Simulation summary

Q: What does r²SCAN+rVV10 give for the reaction In (adatom) + Si (top layer) → In (top layer) + Si (adatom) (incorporation of an adatom) on clean Si(001)-(2×1) (slab model with a 2.36 nm² lateral cell) (remark: includes a change in the dimers' buckling and spins; includes a rearrangement of the surface)?
A: The mean length of the In atom's bonds to the host (as an adatom) is 2.84 Å.